Calculated properties

Al₃Ba₅Ga₂Sn in #187, cadmium substituting for gallium, 1 in every 6 substituted
functional: r2SCAN meta-GGA
ΔE_sub: 0.6 eV

Pd₅V₄, (001) film, ≈7 Å thick, Pd → Ag substitution at the outermost Pd sites
functional: DFT (PBEsol)
vacuum work function: 4.4 eV

(101̄0) IrPZr surface in #189, thickness t = 5.5 Å
functional: r2SCAN meta-GGA
vacuum work function: 3.5 eV

(110) Co₂CuPt₃ surface in #123, thickness t = 7.6 Å
functional: HSE06 hybrid DFT
vacuum work function: 4.9 eV

Cu2CdGeS3Te in Cm, P substituting for S (site 1 of 2), 1 in 12
functional: r2SCAN+D3(BJ)+SOC
remark: doubtful: it includes the strain energy of another functional's geometry
ΔE_sub: 1.3 eV

(100) AgCl₆InK surface in #5, thickness t = 3.5 Å
functional: r2SCAN+SOC
remark: doubtful: it includes the strain energy of another functional's geometry
surface energy γ: 0.2 J/m2

(100) HfNi₂Si₂ surface in #139, thickness t = 5.6 Å
functional: r2SCAN meta-GGA
vacuum work function: 4.6 eV

Cs₂H₄Mg in #139, neutral cesium monovacancy, supercell of 63 atoms
functional: r2SCAN meta-GGA
average displacement of first-nearest-neighbor atoms away from the defect site: 0.082 Å
max. displacement of host atoms: 0.097 Å

KHS in Cmcm, P substituting for S, 1 in 8
functional: DFT-LDA
cell spin magnetic moment: 1 μB
maximum site-projected spin moment: 0.716 μB

Zr3Ru4Ga in R-3m, neutral Zr vacancy (14-fold site), 32-atom cell
functional: DFT (PBEsol)
DOS near EF (about ±0.4 eV): 0.552 states/eV per atom

rhombohedral bismuth triselenide in #166, rhenium substituting for bismuth, 1 in every 14 substituted
functional: SCAN+rVV10
remark: doubtful: it includes the strain energy of another functional's geometry
ΔE_sub: 2.3 eV

Ca3La3Sn4 in Amm2, Zr substituting for La (site 1 of 2), 1 in 9
functional: HSE06 hybrid DFT
ΔE_sub: 1.7 eV

(010) Mn₂S₄Ti surface in #12, thickness t = 8.2 Å
functional: PBEsol+DMFT
maximum long-time d-shell magnetic moment in the paramagnetic phase: 3.852 μB
largest instantaneous d-electron local moment: 3.982 μB

Ba₂CuO₄ in #139, neutral interstitial hydrogen, 35-atom supercell, elemental reference states
functional: optPBE-vdW
remark: doubtful: it includes the strain energy of another functional's geometry
formation enthalpy: -1.1 eV

Ag₂SSnTe₃Zn in #8, bismuth substituting for tellurium (site 2 of 2), 1 in every 12 substituted
functional: r2SCAN meta-GGA
lattice parameter a: 8.159 Å
b-axis length: 8.863 Å
unit cell dimension c: 7.681 Å
⟨d⟩ from the doped site to its 4 NNs: 2.903 Å
change in cell volume per atom: -0.278 %

CoNi₃Rh₁₂ in #123, iridium substituting for rhodium (site 1 of 5), dopant: Ir, 4.17%
functional: r2SCAN meta-GGA
spin polarization near the Fermi level: -25.88 %
cell spin magnetic moment: 22.88 μB
maximum site-projected spin moment: 2.232 μB

B₃InN₄ in #156, neutral nitrogen monovacancy (site 1 of 4), 32-atom supercell, elemental reference states
functional: r2SCAN+D4
formation enthalpy: -1.7 eV

(010) IrZnZr₂ surface in #11, thickness t = 6.5 Å
functional: optB88-vdW
theoretical bandgap energy: 0.0 eV

AlTi₂ in #62
functional: r2SCAN+D3(BJ)
heat of formation: -0.3 eV per atom

Al₁₀Cu₂Pt₃ in #139
functional: r2SCAN meta-GGA
lattice parameter a: 4.121 Å
unit cell dimension c: 29.35 Å

(010) Ag₂CrF₈Ga surface in #65, thickness t = 3.8 Å
functional: HISS
magnetic moment per atom: 0.2 μB/atom

HfSeTa in #129, niobium substituting for tantalum, 1 in every 8 substituted
functional: HSE06+D3(BJ)
DOS near EF (about ±0.4 eV): 0.390 states/eV per atom

AsGa₄In₄P₇ in #1, neutral gallium monovacancy (site 1 of 4), supercell of 32 atoms
functional: optPBE-vdW
theoretical largest gap near EF: 0.597 eV
theoretical highest occupied to lowest unoccupied eigenvalue gap: 0.000 eV

Al₂In₃Te₆Y in #12
functional: r2SCAN meta-GGA
crystallographic density Dx: 5.624 g/cm³
⟨dNN⟩: 2.986 Å
lattice parameter a: 7.398 Å
b-axis length: 12.73 Å
unit cell dimension c: 8.232 Å
lattice parameter β (conventional cell): 107.3 degrees

(110) GaRhRuZr surface in #216, thickness t = 8.8 Å
functional: rev-vdW-DF2
vacuum work function: 4.4 eV

Al₃Mo₄ in #139, neutral molybdenum monovacancy (next to 5 Al and 9 Mo), Al-rich environment, 35 atoms per supercell
functional: DFT-LDA
remark: doubtful: it includes the strain energy of another functional's geometry
formation enthalpy: 2.1 eV

Mn₂O₈SnSr₂ in #12
functional: HSE06 hybrid DFT
maximum site-projected spin moment: 2.756 μB

(112̄0) C₄MoTi₂W surface in #160, thickness t = 4.6 Å
functional: DFT (PBEsol)
DOS near EF (about ±0.2 eV): 0.497 states/eV per atom

Y3Ge2 in P4/mbm
functional: HISS
DOS near EF (about ±0.2 eV): 0.678 states/eV per atom

Mg2YAg in Cmcm, neutral Ag-on-Mg antisite, 32-atom cell, from the pure elements
functional: r2SCAN+SOC
remark: doubtful: it includes the strain energy of another functional's geometry
formation enthalpy: 0.0 eV

(100) Ba₄Ca₅Sr₄ surface in #87, thickness t = 14.8 Å
functional: AM05
remark: doubtful: it includes the strain energy of another functional's geometry
surface energy γ: 0.6 J/m2

Ge3Si11 in Cm, neutral Si vacancy (site 3 of 11), 28-atom cell
functional: vdW-DF3-opt1
theoretical highest occupied to lowest unoccupied eigenvalue gap: 0.000 eV